RhBi2 in P-1, neutral Rh vacancy (site 2 of 2), 24-atom cell, Bi-rich by MACE-MPA-0 (machine-learned potential) → formation energy 0.25 eV
LaRh2CoGa4 in R-3m, #166, neutral Rh vacancy, 32-atom supercell, elemental reference states by DFT-r2SCAN → formation energy 1.79 eV
Zr2Pd9Ge in P4/mmm, #123, neutral Ge antisite on the Pd site (site 2 of 4), 24-atom supercell, elemental reference states by optPBE-vdW (remark: doubtful: it includes the strain energy of another functional's geometry) → formation energy 1.86 eV
Ag2Te3Mo3O16 in C2, #5, neutral O vacancy (site 3 of 8), 24-atom supercell, elemental reference states by DFT-HSE06 (remark: doubtful: it includes the strain energy of another functional's geometry) → formation energy 2.33 eV